Simulation summary

zircon (ZrSiO4), P_Si-N_O, charge 0, atom: O with 1 P at 1.57 Å and 2 Zr at 2.21 to 2.31 Å, 1.6 Å from the defect by r²SCAN => Bader charge of O (ground state) -1.48 e, change in the Bader charge of O (from the perfect crystal) 0.00 e
ordinary As-As bond with an additional chlorine atom close to the interface between an Al2O3 overlayer and As-terminated In0.5Ga0.5As(001), 1.2 Å into the In0.5Ga0.5As from its upper (001) interface with Al2O3, arsenic-terminated (interface 1) by HISS (remark: one site in one model; shallow levels aren't counted; the passivant doesn't stay bonded at the defect; includes a wider rearrangement of the stack) => stable charge with the Fermi level at the VBM of In0.5Ga0.5As 0.00 e, stable charge with the Fermi level at the CBM of In0.5Ga0.5As -1 e
SiClI* dissociation to SiI* + Cl* over Si-terminated HfSi(210) (lattice constants b < c < a) by rev-vdW-DF2 => Cl-Si distance in the transition state (breaking bond) 2.95 Å, magnitude of the transition state's imaginary frequency (rigid slab) 71 cm-1, net Bader charge on the adsorbate in the transition state -0.87 e, zero-point correction to the forward barrier -0.01 eV
2H-aluminum nitride, Va_N-B_Al, charge 0, spin 1/2, about Cs symmetry, nucleus: Al with 3 N at 1.89 to 1.90 Å, 3.36 Å from the atom with the most spin by DD-PBE0 on HSE06 geometries => quadrupole coupling eQVzz/h of ²⁷Al 8.69 MHz, net spin on the atom (in its Voronoi cell) 0.054 electrons
rhombohedral lanthanum aluminate in #167, Va_Al defect, net spin moment: 0 μB for charge -1, 1 μB for charge -2 by HSE06 (remark: one charge is never the lowest (negative U); one vibration describes it poorly; from an extrapolated curve; such barriers missed their lab check, and real ones can be far lower) => classical capture barrier from the configuration-coordinate curves (electron capture at charge -1) 0.05 eV, classical capture barrier from the configuration-coordinate curves (hole capture at charge -2) 0.39 eV
amorphous In-Ga-Zn oxide (In:Ga:Zn = 1:1:2), O atom (neighbours Zn at 1.88 Å (which has 3 O), Zn at 1.99 Å (4 O), In at 2.25 Å (6 O), In at 2.53 Å (5 O); 2.4 Å from the defect) at an O vacancy (charge +2; the missing O was bonded to 1 Ga and 3 Zn; nearest metals Zn at 2.1 Å, Zn at 2.3 Å, Ga at 2.9 Å, Zn at 2.9 Å and Zn at 3.4 Å) by HSE06 on r2SCAN geometries (remark: such values missed their lab check; a learned potential made the glass) => quadrupole coupling C_Q of ¹⁷O 2.87 MHz, field-gradient asymmetry η 0.56
zinc-blende CdTe in F-43m, Ag on Cd's site next to In on Cd's site, charge 0, atom: Te with 1 In at 2.80 Å, 1 Ag at 2.82 Å and 2 Cd at 2.85 to 2.86 Å, 2.8 Å from the defect by PBEsol ΔSCF on r2SCAN geometries (remark: such values missed their lab check, which had only other elements) => core-level Te 3d binding-energy shift (relative to the perfect crystal) 0.11 eV
gas-phase abstraction Mo((CH3)3CN)2Cl2 + CH3 → Mo(CH3C(CH2)(CH3)N)((CH3)3CN)Cl2 + CH4 by r2SCAN-D4//ωB97X-D3(BJ) (remark: the same calculation in ωB97M-V missed its lab check on activation energies) => activation enthalpy at 298 K (from separated reactants, doublet path) 37.1 kJ/mol
uncovered, distorted (100) face of TaN in its cubic phase, Ti atom (bonded to 4 Cl, and to N and 2 Ta of the surface) of intact adsorbed TiCl4, adsorbate coverage of 0.65 per nm² by PBEsol ΔSCF on r2SCAN+rVV10 geometries (remark: not checked against measurements; the thin slab distorts; the surface is metastable, as it has a lower form; the slab is probably too thin, so it may be 0.4 eV off; less sure for a transition metal in a compound) => core-level Ti 2p3/2 binding-energy shift (relative to Ti bonded to 4 Cl in gaseous TiCl4, after adding the adsorbate-free surface's work function) -6.56 eV
InAs in F-43m, in uniaxial strain normal to (111), lateral lattice held by r²SCAN => volume change (at 1.2% tensile strain) 1.2 %, volume change (at 3% tensile strain) 3.0 %, volume change (at 6% tensile strain) 6.0 %, volume change (at 9% tensile strain) 9.0 %, volume change (at 12% tensile strain) 12.0 %, volume change (at 15% tensile strain) 15.0 %
interstitial H in amorphous In-Sb oxide (In:Sb = 5:1), mean over sites by HSE06 + transition-state theory with r2SCAN prefactors (remark: a learned potential made the glass; not checked against measurements) => log10 of the lowest-barrier hop's rate per second (charge +1, the proton moves to another O, at 100 °C) 4.9, log10 of the lowest-barrier hop's rate per second (charge +1, the proton moves to another O, at 250 °C) 7.2, log10 of the lowest-barrier hop's rate per second (charge +1, the proton moves to another O, at 400 °C) 8.4
Si2H6 adsorbed on Si-terminated tetragonal MoSi2(112) precovered with 8.1 Cl per nm², 1.24 nm² cell by rev-vdW-DF2 (remark: the surface itself rearranges; the layer has a lower arrangement that the search missed; may include a further rebuilding of the surface) => longest Si-H bond length within the adsorbate 1.50 Å, Si-Si bond length within the adsorbate 2.35 Å
α-cristobalite SiO2(101) with 4.9 single silanols per nm², band of the O-H stretch of weakly hydrogen-bonded OH bonded to Si (the lower in wavenumber of 2 such; 4 modes per cell), 1.6 nm² cell by GGA-PBEsol (remark: such values missed their lab check in r2SCAN+rVV10) => harmonic wavenumber (intensity-weighted mean) 3490 cm-1
GaS 4-layer slab, AbbA/BccB/CbbC/AccA stacking, stacking order: bottom → top, anions: uppercase by HSE06 on r2SCAN+rVV10 geometries (remark: not checked against measurements) => share of the conduction band minimum on layer 1 from the bottom 9 %, share of the conduction band minimum on layer 2 from the bottom 41 %, share of the conduction band minimum on layer 3 from the bottom 41 %, share of the conduction band minimum on layer 4 from the bottom 9 %
non-crystalline In-Ga oxide of metal composition In:Ga = 3:1, O atom (bonded to 2 In and 2 Ga at 1.84 to 2.43 Å), pristine, quenched model 7 by r2SCAN with semicore states (remark: such values missed their lab check; a learned potential made the glass) => quadrupole coupling C_Q of ¹⁷O -3.77 MHz
gaseous SiF2(NHMe), name: difluoro(methylamido)silicon by binary-encounter-Bethe (BEB) theory on G0W0 levels//ωB97X-D3(BJ) (remark: not checked against measurements) => total electron-impact ionization cross section at 10 eV 0.0987 Å², total electron-impact ionization cross section at 12 eV 0.405 Å², total electron-impact ionization cross section at 15 eV 0.971 Å², total electron-impact ionization cross section at 20 eV 2.76 Å², total electron-impact ionization cross section at 30 eV 5.98 Å², total electron-impact ionization cross section at 50 eV 9.03 Å²
bare (001)-oriented monoclinic ZrO2 surface, etch step *OH + *OH → *O + H2O(g) (H2O forming from OH and a neighbouring OH; once the site has reacted with 2 HF), 1.07 nm² surface cell by HSE06-D3(BJ)//r2SCAN+rVV10 (remark: not checked against measurements; the initial surface may have a lower form; the surface is metastable, as it has a lower form) => activation barrier 1.04 eV, reverse barrier (from the adsorbed products) 0.05 eV
pristine tungsten (110) substrate, N atom (bonded to 2 C and Hf) of intact adsorbed Hf(NEtMe)4, adsorbate coverage of 0.67 per nm² by r2SCAN+rVV10 => bond length N-C 1.45 Å, bond length N-Hf 2.08 Å, height above the adsorbate-free surface's top heavy atom 4.8 Å
amorphous In-Ga-Zn-O (In:Ga:Zn = 5:1:6), O vacancy holding two H (charge +2) by r²SCAN (remark: not checked against measurements; a learned potential made the glass; without the cell's charged background, about 0.2 eV higher per unit of positive charge; with the core hole its sign may differ; some sites include a lasting rearrangement of the glass) => initial-state O 1s binding-energy shift (averaged over the O other than a hydroxyl's within 4 Å of the defect, relative to the same atoms without it, mean over 7 sites) 0.08 eV, initial-state O 1s binding-energy shift (averaged over the O other than a hydroxyl's within 4 Å of the defect, relative to the same atoms without it, lowest of 7 sites) -0.06 eV, initial-state O 1s binding-energy shift (averaged over the O other than a hydroxyl's within 4 Å of the defect, relative to the same atoms without it, highest of 7 sites) 0.21 eV
Hf0.5Zr0.5O2:Si,Ce (3.12 and 3.12 cat%, respectively) in the monoclinic P21/c phase, relaxed lattice parameters and positions (zero stress), one Hf15Zr15SiCeO64 SQS, no configurational averaging by r2SCAN+rVV10 => effective coordination number of Ce 6.5, mean bond length of Ce 2.241 Å, effective coordination number of O 3.2, mean bond length of O 2.107 Å
gallium phosphide in #216, Cu on Ga's site at the P core of the 30° Shockley partial, Burgers vector 1/6⟨112⟩, line along ⟨110⟩, glide plane (111), core structure: glide set, with its core atoms paired along the line, one defect per 15.4 Å of line by r²SCAN (remark: this method missed its lab check in Si; includes the potential of a charged line, which depends on the cell) => binding energy to the dislocation (positive if they attract, charge -2) 0.70 eV, binding energy to the dislocation (positive if they attract, charge -1) 0.88 eV
amorphous In-Ga oxide (In:Ga = 1:5), O atom (neighbours Ga at 1.93 Å (which has 4 O), Ga at 1.96 Å (4 O), Ga at 2.00 Å (5 O); 1.98 Å from the defect) at an O vacancy (charge +2; the missing O was bonded to 3 Ga; nearest metals Ga at 1.8 Å, Ga at 2.0 Å, Ga at 2.3 Å, Ga at 2.5 Å and Ga at 3.2 Å), 1 eV broadening, energy scale calibrated to ZnO's measured peak by LAK with a full core hole on r2SCAN geometries (remark: not checked against measurements; a learned potential made the glass; includes a lasting rearrangement of the glass) => peak cross-section of the O K-edge absorption (1st of 2 peaks) 1.44 Mb, peak cross-section of the O K-edge absorption (2nd of 2 peaks) 0.74 Mb
H absorbed interstitially just under the (100) surface of Rh, least tightly bound of 9 adsorbed H per cell (15.5 per nm²), incorporated at its most favorable site up to 2.15 Å into the slab, with the others kept on the surface by BEEF-vdW on rescaled rev-vdW-DF2 geometries (remark: the same calculation in rev-vdW-DF2 missed its lab check on pure metals) => energy relative to H on the surface 0.53 eV
•N≡Ga3 dangling bond with an added F, near the interface of Al2O3 on Al0.25Ga0.75N(0001), depth 1.2 Å in the Al0.25Ga0.75N, N-polar (000-1) face against Al2O3, interface 2 by HSE06 (remark: one site in one model; the passivant doesn't stay bonded at the defect; the defect moves or rebonds away from this site; its depth differs with its charge) => net spin moment (charge state -1) 1 μB, length of the F atom's shortest bond, to Al (charge state -1) 1.869 Å, intrinsic atomic orbital (IAO) charge of the F atom (charge state -1) -0.52 e, largest Hirshfeld spin of one atom, on N (charge state -1) 0.77 μB